Within HSE, Hg$_{3}$SnF$_{6}$ (P$\bar{1}$) is found to have a calculated energy gap of 2.27 eV.
Tl$_{3}$PO$_{3}$S (P6$_{3}$) was studied in G0W0 with spin-orbit coupling, where its calculated energy gap equals 3.65 eV.